First-principles data

compound	space group	system	theory	remark	result
TaRuCo	P63/mmc	uniaxially strained by +3% along [0001]	DFT (PBEsol)	-	lowest zone-center optical phonon frequency (negative if imaginary) 90.84 cm^-1
CaCuP	P63/mmc	-	MS1	-	volume 19 A^3/atom
Pd3Ag	R-3m	-	DFT (PBEsol)	-	volume 15 A^3/atom
Hg2SnGeP4	I-4	-	HISS	-	me* 0.07 m_e
tetragonal PbTiO3	-	-	DFT (r2SCAN)	-	calculated Eg^dir 3.153 eV
La3InO	P4/mmm	-	DFT (PBEsol)	-	in-plane ρλ product 10.61 10⁻¹⁶ Ω m²; ρ0 × λ (∥ c) 22.01 10⁻¹⁶ Ω m²; Poisson's ratio (Voigt–Reuss–Hill average) 0.291; polycrystalline longitudinal sound velocity 3.811 km s⁻¹; polycrystalline transverse sound velocity 2.069 km s⁻¹; Debye temperature derived from elastic moduli 235.4 K
MgZnC4N4S4	I-4	-	DFT (PBEsol)	-	lowest zone-center optical phonon frequency (negative if imaginary) 54.59 cm^-1; mean clamped-ion dielectric constant 2.852; static refractive index n(0) averaged over directions 1.689; optical anisotropy Δn (ne − no) -0.072
GaVO4	Cmcm	-	N12	doubtful	me* 3.82 m_e